Computed values

At the PBEsol level, LaCoNiAs2 in Cmme shows a DOS within ~0.4 eV of E_F of 0.613 states/eV per atom.